Calculated properties

Formula, System, Functional, Remark, Result
"Si(100)-(2×1) slab fully H-capped at the dimers, one H per dimer atom", "etch step (*Si)2Si(OH)2 + HF(g) → (*Si)SiF(OH)2 + *SiH (HF breaking the Si-Si back bond; once the site has reacted with 1 H2O), periodic surface cell, 1.18 nm² in area", transition-state theory on RPBE//r2SCAN+rVV10, r2SCAN+rVV10 missed its lab check on barriers, "log10 r (r in s⁻¹ per free site) from the gas phase at 1 Torr, 25 °C -20.2; log10 r (r in s⁻¹ per free site) from the gas phase at 1 Torr, 250 °C -10.5; log10 r (r in s⁻¹ per free site) from the gas phase at 1 Torr, 600 °C -5.2"
α-cristobalite SiO₂(101) at a single-silanol coverage of 4.9 groups/nm², "etch step (*O)TiF3 + HF(g) → *OH + TiF4(g) (HF breaking the last Ti-O back bond; once the site has reacted with 2 HF; Ti in place of the reacting Si atom; the site also has a dative bond to *OH), simulation box with 1.63 nm² in-plane area", transition-state theory on rev-vdW-DF2//r2SCAN+rVV10, r2SCAN+rVV10 missed its lab check on barriers; a higher saddle may lie on the way; the products lie above the transition state, log₁₀ of the barrier-crossing rate (s⁻¹ per free site) from the gas phase at 25 °C and 1 Torr -4.5; log₁₀ of the barrier-crossing rate (s⁻¹ per free site) from the gas phase at 250 °C and 1 Torr -1.8; log₁₀ of the barrier-crossing rate (s⁻¹ per free site) from the gas phase at 600 °C and 1 Torr -0.3; log₁₀ of the surface reaction rate constant k (s⁻¹) from the adsorbed state at 25 °C -2.1; log₁₀ of the surface reaction rate constant k (s⁻¹) from the adsorbed state at 250 °C 3.9; log₁₀ of the surface reaction rate constant k (s⁻¹) from the adsorbed state at 600 °C 7.0